First-principles data

CuIn2Se4 (I-4) by r²SCAN+rVV10 → volume 26 Å³ per atom
FeLiP (P4/nmm) by r2SCAN → volume 14 Å³ per atom